Computed values

crystal & symmetry & functional & energy above competing phases [meV/atom] \\
\hline
Sr2CoO4 & C2/m & r2SCAN+U & 13 \\
MnTcF6 & P42nm & DFT (r2SCAN) & 39 \\